{"formula": "Ru₂LaP₂", "sg": "I4/mmm, tetragonal", "case": "(1 0 1) surface, 11.4 Å slab", "xc": "DFT (PBE)", "workfunction [eV]": 4.59}
{"formula": "Ag₃Co₃Fe₂", "sg": "P4mm, tetragonal", "xc": "DFT (r2SCAN)", "density of electronic states g(E) within roughly 0.4 eV on either side of the Fermi level [states/eV per atom]": 0.651, "spin polarization ratio near the Fermi energy [%]": -63.67, "largest single-site spin moment (m_max) [Bohr magnetons]": 3.123}
{"formula": "Ga₅P₂As₃", "sg": "Imm2, orthorhombic", "xc": "DFT (PBEsol)", "polycrystalline longitudinal elastic wave velocity vl [km s⁻¹]": 5.318, "transverse wave speed cT in a polycrystalline solid [km s⁻¹]": 3.107, "θD^el [K]": 368.4}
{"formula": "TiZrSr₂O₆", "sg": "P4/mmm, tetragonal", "xc": "rigid-ion Morse (force field)", "atomic volume [Å^3/atom]": 13.2}
{"formula": "SnHf₂SiO₈", "sg": "I4̄m2, tetragonal", "xc": "SevenNet-0+D3(BJ) (machine-learned potential)", "GH [GPa]": 65.36, "Young's modulus (Voigt–Reuss–Hill average) [GPa]": 176.8, "elastic tensor component C11 [GPa]": 331.5, "elastic tensor component C12 [GPa]": 116.0, "elastic tensor component C13 [GPa]": 126.7, "elastic tensor component C33 [GPa]": 409.2}
{"formula": "TlMo₃Se₃", "sg": "P6₃/m, hexagonal", "case": "In substituting for Tl (In_{Tl}), substitution level 1/4", "xc": "DFT (LDA)", "calculated highest occupied to lowest unoccupied eigenvalue gap [eV]": 0.000}
{"formula": "Sc4In2AlGaN8", "sg": "Fmm2", "xc": "rev-vdW-DF2", "remark": "doubtful: it includes the strain energy of another functional's geometry", "E_form [eV per atom]": -1.17}
{"formula": "LiInTe2", "sg": "P3m1", "xc": "DFT (PBEsol)", "remark": "without LO-TO splitting", "ω_max(Γ) [cm^-1]": 371}